When a sheet of BiTe₂ (space group #12) (3 ML) is calculated with LDA (VWN), the calculated direct gap E_g,dir is 0.449 eV. We ran HISS on the (11-20) surface of InSiO3 (space group P-31m) (9.5 Å film) and found that its calculated direct gap E_g,dir is 4.467 eV. When a (010)-oriented surface of LiSeAsS (space group #8) (13.2 Å thick) is calculated with HSEsol, the calculated direct gap E_g,dir is 1.017 eV. We ran GW (G0W0 from HSE06) on PbZnSe₂ (space group #186) and found that its calculated direct gap E_g,dir is 2.160 eV. We ran HSE06 on Cs₃RbNa₂As₂ (space group #156) and found that its calculated direct gap E_g,dir is 0.827 eV. We ran TASK on a sheet of VTe₂H (space group #160) (3 ML) and found that its calculated direct gap E_g,dir is 1.428 eV. We ran HISS on the (010) surface of InGaPAs (space group Pmm2) (18.3 Å film) and found that its calculated direct gap E_g,dir is 1.679 eV. When a (100)-oriented surface of FrAgS (space group #63) (10.7 Å thick) is calculated with HSE06, the calculated direct gap E_g,dir is 2.622 eV. When the (11-20) surface of GaB3N3P (space group P3m1) (4.3 Å film) is calculated with HSE06, the calculated direct gap E_g,dir is 1.387 eV. When a (100)-oriented surface of Ga₂Al₃P₃Sb₂ (space group #44) (8.1 Å thick) is calculated with HSEsol, the calculated direct gap E_g,dir is 1.699 eV. We ran PBEsol on SrHgO2 (space group R-3m) and found that its calculated direct gap E_g,dir is 2.859 eV. When a (010)-oriented surface of Rb₂Se₅ (space group #12) (12.7 Å thick) is calculated with HSE06, the calculated direct gap E_g,dir is 1.607 eV.